First-principles data

PBEsol run on Sc2TaNbO8 in C2 finished: bulk elastic modulus = 167 GPa
HISS+SOC run on VWCu2 in Cmmm, lattice fixed to that of VWIr2 finished: density of states within about 0.2 eV of the Fermi energy = 0.671 states/eV per atom, mean magnitude of the group velocity on the Fermi surface = 3.415 10⁵ m/s
PBEsol run on Ti2PdAg in Fm-3m, lattice fixed to that of Sc2PdAg finished: lowest ω_opt(Γ) (< 0 if imaginary) = -43.80 1/cm
PBEsol run on Y4Si3GeO14 in Pm finished: ε(0) = 10.1
LDA run on ZrNi2P2 in P-3m1 finished: average volume per atom = 13.7 A^3/atom
PBEsol run on Ti2ZrMo2 in R-3m (remark: without LO-TO splitting) finished: highest Γ-point phonon frequency = 226 1/cm
PET-MAD-S 1.6+D3(BJ) (machine-learned potential) run on Bi2Te2O7 in C2/m, [100] axis strained by +2%, remaining dimensions unchanged finished: elastic strain energy = 3.044 meV per atom, tension-positive uniaxial stress = 2.943 GPa
TASK run on MgHgZnSe3 in Cm finished: CBM effective mass = 0.19 m0
r2SCAN run on MgCd3SeTe3 in P3m1 finished: directional harmonic mean hole mass ⟨1/mh*⟩⁻¹ = 0.316 m0
HISS+SOC run on Al5P3Sb2 in R3m, (10-10) in-plane biaxial strain of -3% finished: calculated bandgap energy = 0.44 eV
LAK run on MgZnGe2As4 in I-4 finished: directional harmonic mean hole mass ⟨1/mh*⟩⁻¹ = 0.160 m0, E_mix (ref. MgGeAs2 and ZnGeAs2, both I-42d) = 7.756 meV per atom
PET-OMAD-S (machine-learned potential) run on WAu5 in Cmmm, lattice fixed to that of WIr5 finished: lowest ω_opt(Γ) (< 0 if imaginary) = 116.4 1/cm
r2SCAN run on Ta2MoCN2 in Ama2 finished: bulk resistivity at room temperature = 28.8 μΩ·cm
r2SCAN run on RhPt2Zn in Cmmm, (001) in-plane biaxial strain of -4.5% finished: average volume per atom = 13.9 A^3/atom
r2SCAN run on Al4ZnGa in P4/mmm, lattice fixed to that of Mg4ZnGa finished: mean nearest-neighbour distance = 2.929 Å, average distance from the Al site to its first coordination shell = 3.069 Å
PBEsol run on ZrZn5Ga in P4/mmm finished: formation energy from the elements = -0.03 eV atom⁻¹
r²SCAN+rVV10 run on Y2Pd4AlGa3 in Amm2 finished: average volume per atom = 18.1 A^3/atom
MACE-MPA-0 (machine-learned potential) run on Pt2Cu2InSn in I4mm finished: stiffness matrix element C44 = 46.79 GPa, ν_VRH = 0.353, polycrystalline longitudinal elastic wave velocity vl = 3.763 km s⁻¹, aggregate shear-wave velocity VS = 1.795 km s⁻¹, θD from elastic constants = 232.7 K
r2SCAN run on Mn2SnS4 in Cmmm (remark: without LO-TO splitting) finished: highest Γ-point phonon frequency = 307 1/cm
EAM (force field) run on Au7Cu in Fm-3m (remark: without LO-TO splitting) finished: highest Γ-point phonon frequency = 139 1/cm
PBEsol run on MgGeP2 in I-42d, uniaxial strain ε = +2.4% along [001] (remark: without LO-TO splitting) finished: highest Γ-point phonon frequency = 380 1/cm
PBEsol run on LaNiGe2Sn in I4mm finished: lowest ω_opt(Γ) (< 0 if imaginary) = 84.58 1/cm
TM run on ScPb in Cmcm finished: density of states within about 0.2 eV of the Fermi energy = 0.621 states/eV per atom, mean magnitude of the group velocity on the Fermi surface = 4.197 10⁵ m/s
CHGNet 0.3.0+D3(BJ) (machine-learned potential) run on YInO3 in Pnma, -1.5% biaxial strain in the (001) plane finished: lowest ω_opt(Γ) (< 0 if imaginary) = 65.78 1/cm